reaction Mo(N(CH3)2)4* → Mo(CH3NCH2)(N(CH3)2)3* + H* on Mo(111); rev-vdW-DF2 (remark: this method puts whole depositions too far uphill); ΔE$_r$ (each adsorbed species calculated separately): -1.06 eV
the reaction SiH4* + I* → SiH3* + HI* on Si-terminated TaSi2(10-12); RPBE//rev-vdW-DF2 (remark: not checked against measurements; the surface itself rearranges); ΔE$_r$ (each adsorbed species calculated separately): 0.86 eV
bare TiN(100), reaction Mo(C6H6)2 → C12H11Mo* + H* (by C-H scission, with the H going to the surface's N), 1.16 nm² cell; RPBE//r2SCAN+rVV10 (remark: not checked against measurements; a structure isn't fully relaxed); E(adsorbed products) − E(separated reactants): 1.57 eV
bare ruthenium(0001), reaction MoO2Cl2 → MoOCl* + O* + Cl* (in which further bonds part too), 1.01 nm² of surface per supercell; rev-vdW-DF2//r2SCAN+rVV10 (remark: not checked against measurements; other bonds change too); E(adsorbed products) − E(separated reactants): -3.12 eV
loss of one H atom from adsorbed AlHCl to the surface, forming AlCl* and H*, on Al-terminated Al$_3$Ti(110); r2SCAN+rVV10//rev-vdW-DF2 (remark: this method puts whole depositions too far uphill); ΔE$_r$ (each adsorbed species calculated separately): 0.07 eV
elementary step Al(CH$_3$)$_3$Cl* + TiCl$_3$* → Al(CH$_3$)$_2$Cl* + Ti(CH$_3$)Cl$_3$* on the Al-terminated (110) surface of γ-TiAl; RPBE//rev-vdW-DF2 (remark: this method puts whole depositions too far uphill; may include the slab's own magnetism); ΔE$_r$ (each adsorbed species calculated separately): -0.49 eV
the reaction CH3C* + O* → CH2C* + OH* on Pt(111); optB88-vdW//rev-vdW-DF2 (remark: not checked against measurements); ΔE$_r$ (each adsorbed species calculated separately): 0.43 eV
bare anatase TiO2(101), etch step *TiCl3 + HCl(g) → *TiCl3-Cl + H (on 1 O) (HCl splitting its H-Cl bond; once the site has reacted with 3 HCl), 1.16 nm² cell; r2SCAN+rVV10 (remark: not checked against measurements; other bonds change too; the product isn't quite the equation's); reaction energy with the separated reactants as the zero of energy: -0.96 eV
MoO(NH$_2$)(OH)* → MoO(H$_2$O)(NH)* on the Mo/N-terminated β-Mo$_2$N(001) surface; r2SCAN+rVV10//rev-vdW-DF2 (remark: this method puts whole depositions too far uphill); ΔE$_r$ (each adsorbed species calculated separately): 0.82 eV
OH-terminated amorphous SiO$_2$ (4.1 OH nm⁻²), reaction O-[C5H15N2Si]* + Hf(NMe2)4 → O-Hf(NMe2)3* + [C5H15N2Si]NMe2 (Hf(NMe2)4 = tetrakis(dimethylamido)hafnium) at a full inhibitor layer of tris(dimethylamino)(methyl)silane (bound by SiMe(NMe2)3 + H* → SiC5H15N2* + C2H7N; 1.4 per nm²), 1.45 nm² of surface per supercell; optB88-vdW//r2SCAN+rVV10 (remark: not checked against measurements; one patch of a glass that a learned potential made; the separated products may be too high; the slab has a lower form); ΔE$_{rxn}$ (separated reactants → separated products): -0.18 eV
reaction Rh(cod)(Cp)* → Rh(cyclo[CH2CH2CHCHCH2CHCHCH])(Cp)* + H* on Rh(211), cod: 1,5-cyclooctadiene; RPBE//rev-vdW-DF2 (remark: this method puts whole depositions too far uphill); ΔE$_r$ (each adsorbed species calculated separately): -1.42 eV
the reaction CH3N(C)CH2* → CH3NC* + CH2* on Ir(111); rev-vdW-DF2 (remark: not checked against measurements); ΔE$_r$ (each adsorbed species calculated separately): 0.14 eV
reaction SiCl2N(CH3)2* → N(CH3)2* + SiCl2* on Si/Ti-terminated C54-TiSi2(131) (axes a < b < c); r2SCAN+rVV10//rev-vdW-DF2 (remark: not checked against measurements); ΔE$_r$ (each adsorbed species calculated separately): -0.57 eV
bond scission in SiClI$_2$* yielding SiI$_2$* + Cl* on hexagonal MoSi$_2$(10$\bar{1}$1) terminated by Si atoms; RPBE//rev-vdW-DF2 (remark: not checked against measurements; the surface itself rearranges); ΔE$_r$ (each adsorbed species calculated separately): -0.62 eV
Si(100) (2×1) reconstructed surface with every dimer atom capped by one H, reaction [C4H9O3P]H* + Ru(EtCp)2 → [C4H9O3P]Ru(EtCp)* + EtCpH (Ru(EtCp)2 = bis(ethylcyclopentadienyl)ruthenium) at a full inhibitor layer of butylphosphonic acid (bound by BuPO3H2 + H* → PC4H10O3* + H2; 5.1 per nm²), less one molecule per cell,, 1.18 nm² of surface per supercell; r2SCAN+rVV10 (remark: not checked against measurements); E(adsorbed products) − E(separated reactants): 1.74 eV; ΔE$_{rxn}$ (separated reactants → separated products): 2.90 eV
splitting of CH$_2$C(O)N* into co-products CH$_2$* and NCO* on the (111) face of copper; r2SCAN+rVV10//rev-vdW-DF2 (remark: not checked against measurements); ΔE$_r$ (each adsorbed species calculated separately): -0.21 eV
splitting of CH$_3$CH* into co-products CH$_3$* and CH* on the (111) face of nickel; r2SCAN+rVV10//rev-vdW-DF2 (remark: not checked against measurements); ΔE$_r$ (each adsorbed species calculated separately): -0.09 eV
β-phase Si$_3$N$_4$(0001) at coverages of 6.0 NH$_2$ nm⁻² and 6.0 NH nm⁻², reaction N-SiH(NMe2)2* + NH2 → N-Si(NMe2)2* + NH3 (hydrogen abstraction by a radical; following N-H* + SiH(NMe2)3 → N-SiH(NMe2)2* + HNMe2; the grafted Si is bonded to one NH of the surface), simulation box cross-sectional area: 1.50 nm2; HSE06-D3(BJ)//r2SCAN+rVV10 with a ωB97M-V cluster correction (remark: not checked against measurements); ΔE$_{rxn}$ (separated reactants → separated products): -0.60 eV; net energy change for adsorption plus surface reaction, starting from separated reactants and excluding product desorption: -0.86 eV; energy required to desorb the gaseous product: 0.26 eV
decomposition of surface-bound OOH to surface-bound OH and oxygen adatom on W(110); rev-vdW-DF2 (remark: not checked against measurements); ΔE$_r$ (each adsorbed species calculated separately): -5.48 eV
OH-terminated amorphous HfO$_2$ (6.7 OH nm⁻²), reaction Hf(NMe2)4 → HfC8H24N4(H)* (in which the surface's O-H bond parts, with what it took from the surface in brackets; Hf(NMe2)4 = tetrakis(dimethylamido)hafnium), 1.19 nm² of surface per supercell; ωB97M-V//r2SCAN+rVV10 (remark: not checked against measurements; one patch of a glass that a learned potential made); E(adsorbed products) − E(separated reactants): -3.25 eV
the reaction CH2NH* → CH2* + NH* on Hf/N-terminated HfN(100); r2SCAN+rVV10//rev-vdW-DF2 (remark: not checked against measurements; the program warned about an electronic state); ΔE$_r$ (each adsorbed species calculated separately): 0.27 eV